DFT results

ωB97M(2)//PBE0-D3(BJ) predicts that the gas-phase reaction Cu(hfac)(vtms) → Cu(vtms) + hfac (hfac: hexafluoroacetylacetonato, vtms: vinyltrimethylsilane) (remark: not checked against measurements) has a DH_298 (bond dissociation enthalpy) of 519.8 kJ mol⁻¹.
ωB97M-V//PBE0-D3(BJ) gives the gas-phase reaction Te(iPr)2 → Te(iPr) + iPr a DH_298 (bond dissociation enthalpy) of 202.5 kJ mol⁻¹, a free energy change ΔG for the reaction at 298 K, 1 bar of 142 kJ mol⁻¹, a free energy change ΔG for the reaction at 500 K, 1 bar of 100 kJ mol⁻¹ and a free energy change ΔG for the reaction at 700 K, 1 bar of 58 kJ mol⁻¹.